NaBiNb2S4 [R-3m] was studied in r2SCAN+rVV10, where its width of the transparency window above the lowest plasmon equals 0.00 eV, its width of the photon-energy interval showing hyperbolic behaviour equals 0.65 eV, its chroma equals 7, its CIE L* equals 68, its a* value equals 5 and its yellowness (b*) equals -4.
Within r²SCAN, GeF3 [P21, #4] is found to have an elastic shear modulus of 13 GPa and a Young's modulus (Y) of 30 GPa.